Simulation summary

Within PBEsol + Boltzmann transport, hcp-Ru(0001) with post-deposition-annealed O, 7.9 atoms/nm² placed at random (averaged over 2 configurations, surface cell area 101 Å²) (remark: the same calculation in r2SCAN missed its lab check) is found to have a diffuse scattering fraction 1 - p (0 for specular scattering) of 0.796 and a thickness-normalized surface resistivity contribution, Δρ·t per surface, thick film of 5.73 μΩ cm nm. Within LAK + Boltzmann transport, fcc Rh(111) with 8.0 H atoms per nm², deposited at random and annealed (mean of 2 samples, 100 Å² surface cell) (remark: the same calculation in r2SCAN missed its lab check) is found to have a diffuse scattering fraction 1 - p (0 for specular scattering) of 0.695 and a thickness-normalized surface resistivity contribution, Δρ·t per surface, thick film of 3.60 μΩ cm nm. Within r²SCAN + Boltzmann transport, fcc Cu(100) roughened by a two-layer-high mound of about one monolayer of its own atoms (surface cell area 102 Å²) (remark: this method missed its lab check) is found to have a diffuse scattering fraction 1 - p (0 for specular scattering) of 0.756 and a thickness-normalized surface resistivity contribution, Δρ·t per surface, thick film of 8.63 μΩ cm nm. PdSi(010) surface, MnP prototype, beneath a thin TiN film quenched from the melt (layer areal density 44 atoms/nm², average of 2 samples, 137 Å² in-plane cell) was studied in LAK + Boltzmann transport (remark: the same calculation in r2SCAN missed its lab check on pure metals; a learned potential made the layer; so thin a layer can crystallize, which makes the result depend on the cell; a lower electronic state was found but not used), where its diffuse scattering fraction 1 - p (0 for specular scattering) equals 0.902, its current-direction-averaged slope of film resistivity versus inverse thickness per surface, thick-film limit equals 20.43 μΩ cm nm, its excess resistivity × film thickness per surface, thick-film limit, for current flow along [100] equals 15.44 μΩ cm nm and its excess resistivity × film thickness per surface, thick-film limit, for current flow along [001] equals 25.43 μΩ cm nm. the (100) surface of CsCl-type NiAl with one Ti atom per periodic cell adsorbed on its terminating Al plane (surface cell area 131 Å²) was studied in PBEsol + Boltzmann transport (remark: the same calculation in r2SCAN missed its lab check on pure metals), where its diffuse scattering fraction 1 - p (0 for specular scattering) equals 0.364, its thickness-normalized surface resistivity contribution, Δρ·t per surface, thick film equals 4.18 μΩ cm nm, its non-specular (diffuse) scattering cross section per defect equals 44.8 Å² and its ρt (defective) − ρt (clean), scaled to an areal defect density of 1 nm⁻² equals 5.13 μΩ cm nm. Within LAK + Boltzmann transport, I4/mmm Pt2Si(112) with one adsorbed N atom per cell (surface cell area 137 Å²) (remark: the same calculation in r2SCAN missed its lab check on pure metals) is found to have a diffuse scattering fraction 1 - p (0 for specular scattering) of 0.861, a current-direction-averaged slope of film resistivity versus inverse thickness per surface, thick-film limit of 25.79 μΩ cm nm, an excess resistivity × film thickness per surface, thick-film limit, for current flow along [11-1] of 20.95 μΩ cm nm, an excess resistivity × film thickness per surface, thick-film limit, for current flow along [1-10] of 30.62 μΩ cm nm, a non-specular (diffuse) scattering cross section per defect of 8.2 Å² and a ρt (defective) − ρt (clean), scaled to an areal defect density of 1 nm⁻² of 2.45 μΩ cm nm. CsCl-type IrAl(110) with a thin melt-quenched Ta overlayer (layer areal density 26 atoms/nm², average of 2 samples, 101 Å² in-plane cell) was studied in PBEsol + SOC + Boltzmann transport (remark: the same calculation in r2SCAN missed its lab check on pure metals; a learned potential made the layer; so thin a layer can crystallize, which makes the result depend on the cell; a wider cell would probably scatter more), where its diffuse scattering fraction 1 - p (0 for specular scattering) equals 0.424, its current-direction-averaged slope of film resistivity versus inverse thickness per surface, thick-film limit equals 18.41 μΩ cm nm, its excess resistivity × film thickness per surface, thick-film limit, for current flow along [001] equals 16.63 μΩ cm nm and its excess resistivity × film thickness per surface, thick-film limit, for current flow along [1-10] equals 20.12 μΩ cm nm. Within LAK + Boltzmann transport, NiAl(110) surface, CsCl prototype, beneath a thin TaN film quenched from the melt (layer areal density 43 atoms/nm², average of 2 samples, 93 Å² in-plane cell) (remark: the same calculation in r2SCAN missed its lab check on pure metals; a learned potential made the layer) is found to have a diffuse scattering fraction 1 - p (0 for specular scattering) of 1.014, a current-direction-averaged slope of film resistivity versus inverse thickness per surface, thick-film limit of 14.11 μΩ cm nm, an excess resistivity × film thickness per surface, thick-film limit, for current flow along [001] of 9.53 μΩ cm nm and an excess resistivity × film thickness per surface, thick-film limit, for current flow along [1-10] of 18.72 μΩ cm nm.